Calculated properties

formula, space group, case, theory, remark, result
Sb + Au system (two neutral atoms in free space), -, "lowest electronic state found, relative to the separate atoms", scalar-relativistic ωB97M-V, not checked against measurements, interaction energy (0.9 Å apart) 521.9 eV; interaction energy (1 Å apart) 331.8 eV; interaction energy (1.1 Å apart) 214.5 eV; interaction energy (1.2 Å apart) 139.5 eV; interaction energy (1.3 Å apart) 89.86 eV; interaction energy (1.4 Å apart) 57.16 eV
NiSi (nickel monosilicide), Pnma, Hf dopant on a Ni site (Hf_Ni), PBEsol + defect scattering theory, not checked against measurements, residual resistivity in the dilute limit (averaged over directions) 43.4 μΩ cm per at.%
O adatom on Mo(110) precovered with 8.0 O atoms per nm², -, 1.12 nm² cell, rev-vdW-DF2, -, net Bader charge on the adsorbate -1.03 e; work function change on adsorption 0.15 eV; highest harmonic wavenumber of the adsorbate 509 cm-1
pseudomorphic zinc on copper (100), -, -, r2SCAN+rVV10, -, biaxial misfit strain (positive if stretched) (against fcc (100) at the same volume per atom) -7.4 %
Cl-covered Si(111), -, "reaction SiH3(g) + Cl* → SiH3Cl(g) (abstraction by a radical) at a surface Si atom, 1.15 nm² cell", transition-state theory on rev-vdW-DF2//r2SCAN+rVV10, r2SCAN+rVV10 missed its lab check on barriers; a barrierless path may exist, "log10 of the rate of crossing the barrier in s⁻¹ (from the gas at 1 Torr, per free site, 400 °C) 4.6; log10 of the rate of crossing the barrier in s⁻¹ (from the gas at 1 Torr, per free site, 600 °C) 4.6; log10 of the rate of crossing the barrier in s⁻¹ (from the gas at 1 Torr, per free site, 800 °C) 4.6; log10 of the rate of crossing the barrier in s⁻¹ (from the gas at 1 Torr, per free site, 1000 °C) 4.6"
bulk solid phase of MgCl₂, R-3m, etch reaction MgCl2(s) + TMEDA(g) → MgCl2(TMEDA)(g) (TMEDA = tetramethylethylenediamine), RPBE//r2SCAN+rVV10, only r2SCAN+rVV10 has a lab check's verdict, overall reaction energy per atom removed -0.14 eV
a 4-layer stack of MoSe2 in AbA CaC AcA CaC stacking, -, "sites lettered from the bottom, anions in capitals", optB86b-vdW, not checked against measurements, spacing between the facing atomic planes of layers 1 and 2 (from the bottom) 3.167 Å; spacing between the facing atomic planes of layers 2 and 3 (from the bottom) 3.175 Å; spacing between the facing atomic planes of layers 3 and 4 (from the bottom) 3.173 Å
hydrolysis of Ge(OH)₃–OGe(OH)₃ (a cluster mimicking GeO₂) at the Ge–O bond promoted by NH₃(aq), -, "3 further explicit waters, etchant at 1 mol/L, associative path", LC-ωPBE-D3(BJ)/SMD//B3LYP-D4, this method missed its lab check, "Gibbs energy of the reactant complex relative to the separated reactants (25 °C) 8.2 kJ/mol; Gibbs energy of the first transition state relative to the separated reactants (Ge-O forms and H transfer, 25 °C) 26.5 kJ/mol; Gibbs energy of the intermediate relative to the separated reactants (adduct, 25 °C) 7.6 kJ/mol; Gibbs energy of the second transition state relative to the separated reactants (Ge-O breaks, 25 °C) 36.0 kJ/mol; Gibbs energy of the product complex relative to the separated reactants (25 °C) 17.5 kJ/mol"
gaseous Hf(NMe2)2(NEtMe), -, name: bis(dimethylamido)(ethylmethylamido)hafnium, ωB97X-D3(BJ), -, Hirshfeld charge on the Hf atom 0.47 e; Hirshfeld charge on each dimethylamido ligand -0.16 e; Hirshfeld charge on the ethylmethylamido ligand -0.15 e; Hirshfeld spin population on the Hf atom 0.91; Hirshfeld spin population on each dimethylamido ligand 0.03; Hirshfeld spin population on the ethylmethylamido ligand 0.03
hydroxylated α-Al₂O₃(0001) (15.3 bridging OH/nm²), -, "surface Al atom (bonded to 5 O, and to S of the adsorbate; 0.8 Å below the adsorbate-free surface's top heavy atom) beside the adsorbed product of the step OH* + EtSH → SEt* + H2O, coverage 0.73 per nm²", r2SCAN on r2SCAN+rVV10 geometries, the product may have lower forms, "Bader charge of Al (ground state) 2.47 e; Bader charge of Al (with the core hole, counting its charge) 2.76 e"
gas-phase ion-pair dissociation e⁻ + IrOI → IrO⁺ + I⁻ + e⁻, -, -, ωB97M-V//ωB97X-D3(BJ), not checked against measurements; a ground state's spin is unsure; spin-contaminated, thermochemical threshold energy at 0 K 9.07 eV
amorphous oxide with a metal composition of In:Ga:Zn = 5:1:3, -, "In atom (bonded to 5 O; to 6 O without the defect; 2.47 Å from the defect) at an O vacancy (charge +2; the missing O was bonded to 3 In and 1 Zn; nearest metals Zn at 2.1 Å, In at 2.5 Å, In at 2.8 Å, In at 2.9 Å and Zn at 3.2 Å)", HSE06 on r2SCAN geometries, "such values missed their lab check, which had only other elements; a learned potential made the glass; includes a lasting rearrangement of the glass", quadrupole coupling C_Q of ¹¹⁵In 227 MHz